Calculated properties

At the r²SCAN level, NbNiSi (space group Imma) shows a cell parameter a of 4.773 Å, a unit-cell parameter b of 4.892 Å, a cell length c of 6.676 Å, a crystal density of 7.656 g cm⁻³ and an average nearest-neighbor distance of 2.512 Å. At the PBEsol level, monoclinic O3SSi2 (space group C2, No. 5) shows a V/N of 17 Å^3/atom.